{"compound": "CaGaGeH", "space_group": "P3m1", "method": "PBE0@PBE", "theoretical lowest direct bandgap [eV]": 2.237}
{"compound": "GaAl2As3(100) surface", "space_group": "I-4m2", "system": "t_film = 6.1 Å", "method": "HSE06@PBE", "theoretical lowest direct bandgap [eV]": 1.349}
{"compound": "Be3CdS3Se", "space_group": "R3m", "method": "HSE03", "theoretical lowest direct bandgap [eV]": 1.731}
{"compound": "Ga2SiTe", "space_group": "P3m1", "system": "(11-20) surface, 8.3 Å film", "method": "PBEsol", "theoretical lowest direct bandgap [eV]": 0.909}
{"compound": "TlGaSe2", "space_group": "I4/mcm", "method": "PBE", "theoretical lowest direct bandgap [eV]": 0.176}
{"compound": "BiSbSeTe2", "space_group": "R3m", "system": "free-standing 2D crystal, 2-layer stack", "method": "PBE0@PBE", "theoretical lowest direct bandgap [eV]": 1.211}
{"compound": "RbLaO2", "space_group": "R-3m", "system": "(11-20) surface, 5.6 Å film", "method": "AM05", "theoretical lowest direct bandgap [eV]": 1.967}
{"compound": "PtS2", "space_group": "P-3m1", "system": "free-standing 2D crystal, 3-layer stack", "method": "r2SCAN", "theoretical lowest direct bandgap [eV]": 1.247}